Computed values

With r²SCAN, we obtain for Bi4Ni2O9 [P21/c] a volume of 12.9 Å³/atom.
Calculations on orthorhombic gallium antimonate [Cmmm, no. 65] with r²SCAN yield a bulk modulus of 207 GPa.